Ac₂MnNiO₆ [R3̄] (transition: Curie) was studied in DFT (r2SCAN), where its ratio of spin-disordered to spin-ordered local moment magnitude equals 97 % and its pressure change ΔP induced by magnetic disorder equals 0.0 GPa.